Relaxed structures from a DFT study of Ca on Ga's site next to F on N's site in GaN (P63mc)

They can include metastable forms and reference structures, such as a clean host or a free molecule. Learned potentials proposed many of the starting structures, and made any amorphous part.

A periodic cell (CaFGa77N77, charge -1), relaxed in r2SCAN:
156
Lattice="11.1433 -2.7573 5.1844 -1.5919 -8.2718 10.3687 6.3676 -5.5145 -10.3687" pbc="T T T"
N 7.961 -6.433 -8.41
Ga 6.367 -7.357 -7.783
N 4.753 -4.601 -5.852
N 6.368 -7.357 -5.834
N 9.56 -7.361 -5.833
N 12.733 -7.337 -5.784
Ga 6.368 -9.188 -5.172
Ga 9.545 -9.193 -5.164
Ga 7.964 -6.459 -5.234
Ga 4.776 -6.437 -5.202
Ga 11.143 -6.43 -5.184
N 4.776 -6.453 -3.262
N 7.969 -6.43 -3.258
N 3.145 -3.662 -3.266
N 6.289 -3.66 -3.315
N 6.375 -9.165 -3.218
N 9.547 -9.182 -3.216
N 12.732 -9.196 -3.232
N 15.922 -9.192 -3.222
N 11.14 -6.435 -3.234
Ga 7.966 -4.548 -3.025
Ga 4.785 -10.094 -2.583
Ga 7.957 -10.099 -2.58
Ga 11.144 -10.114 -2.589
Ga 14.322 -10.117 -2.599
Ga 12.732 -7.361 -2.601
Ga 15.911 -7.354 -2.61
Ga 6.372 -7.32 -2.565
Ga 9.557 -7.346 -2.568
Ga 4.711 -4.616 -2.631
F 8.037 -3.607 -1.401
N 12.738 -7.363 -0.651
N 4.552 -4.711 -0.743
N 11.168 -4.61 -0.661
N 6.364 -12.862 -0.632
N 4.793 -10.089 -0.631
N 7.952 -10.087 -0.631
N 11.154 -10.12 -0.638
N 14.333 -10.108 -0.646
N 3.158 -7.392 -0.641
N 9.584 -7.385 -0.633
N 6.413 -7.275 -0.619
N 3.173 -1.836 -0.642
Ga 11.152 -11.958 -0.012
Ga 4.779 -11.932 -0.002
Ga 7.942 -11.92 0.004
Ga 14.339 -11.941 0.004
Ga 9.562 -9.197 0
Ga 12.74 -9.197 -0.003
Ga 6.385 -9.126 -0.003
Ga 4.744 -6.45 -0.011
Ga 11.153 -6.449 -0.003
Ga 14.311 -6.429 -0.02
Ca 6.421 -3.783 -0.02
Ga 3.141 -3.693 -0.017
Ga 1.594 -0.917 0.002
Ga 8.102 -6.262 0.057
Ga 9.552 -3.808 0.055
N 9.551 -14.709 1.95
N 11.154 -11.951 1.943
N 3.18 -9.189 1.949
N 6.365 -9.179 1.946
N 4.774 -11.943 1.954
N 7.957 -11.94 1.959
N 14.332 -11.949 1.956
N 9.566 -9.196 1.951
N 12.738 -9.191 1.952
N 7.966 -6.464 2.043
N 1.589 -6.432 1.952
N 4.77 -6.433 1.956
N 11.134 -6.433 1.954
N 3.178 -3.683 1.951
N 9.554 -3.673 2.015
N 6.371 -3.689 2.205
Ga 6.366 -12.864 2.583
Ga 9.564 -12.874 2.562
Ga 12.741 -12.875 2.585
Ga 4.778 -10.094 2.572
Ga 7.961 -10.088 2.569
Ga 11.149 -10.117 2.59
Ga 14.329 -10.113 2.594
Ga 9.555 -7.366 2.618
Ga 12.722 -7.352 2.595
Ga 3.183 -7.348 2.59
Ga 6.363 -7.347 2.606
Ga 1.59 -4.595 2.597
Ga 4.768 -4.601 2.64
Ga 11.149 -4.601 2.612
Ga 3.194 -1.847 2.577
Ga 6.37 -1.843 2.624
Ga 7.964 -4.618 2.669
N 9.578 -12.878 4.506
N 12.737 -12.878 4.54
N 1.59 -10.105 4.535
N 4.772 -10.086 4.521
N 7.964 -10.084 4.512
N 11.138 -10.117 4.544
N 12.676 -7.355 4.545
N 3.177 -7.347 4.543
N 14.33 -15.616 4.561
N 6.364 -12.858 4.552
N 6.353 -7.354 4.566
N 9.544 -7.363 4.571
N 1.588 -4.59 4.553
N 4.75 -4.612 4.596
N 7.978 -4.609 4.619
N 11.145 -4.596 4.563
Ga 4.723 -11.92 5.114
Ga 8.012 -11.921 5.084
Ga 12.732 -14.705 5.191
Ga 11.154 -11.952 5.174
Ga 14.322 -11.962 5.182
Ga 3.174 -9.181 5.176
Ga 6.372 -9.192 5.186
Ga 9.553 -9.195 5.199
Ga 12.731 -9.192 5.178
Ga 1.592 -6.428 5.191
Ga 4.766 -6.445 5.21
Ga 7.953 -6.449 5.207
Ga 11.119 -6.435 5.2
Ga 6.362 -3.68 5.169
Ga 9.558 -3.671 5.199
N 8.037 -11.933 7.008
N 12.731 -14.702 7.14
N 11.153 -11.947 7.128
N 3.163 -9.177 7.117
N 6.388 -9.211 7.131
N 1.587 -6.421 7.143
N 9.551 -9.199 7.152
N 4.774 -6.447 7.16
N 7.96 -6.448 7.157
N 11.137 -6.437 7.151
Ga 9.562 -12.87 7.753
Ga 12.737 -12.865 7.772
Ga 1.588 -10.108 7.771
Ga 4.765 -10.082 7.778
Ga 7.965 -10.141 7.812
Ga 11.145 -10.111 7.781
Ga 3.174 -7.351 7.791
Ga 6.371 -7.373 7.791
Ga 9.55 -7.363 7.794
Ga 0 -7.348 7.784
N 11.153 -10.107 9.734
N 4.752 -9.901 9.671
N 9.562 -7.354 9.746
N 3.152 -7.304 9.738
N 6.397 -7.334 9.737
N 8.002 -10.142 9.781
Ga 11.145 -11.942 10.368
Ga 3.176 -9.156 10.358
Ga 6.375 -9.186 10.358
Ga 9.556 -9.197 10.39
N 11.135 -11.942 12.322
N 6.368 -9.195 12.327
N 9.56 -9.177 12.343
Ga 7.96 -10.1 12.969
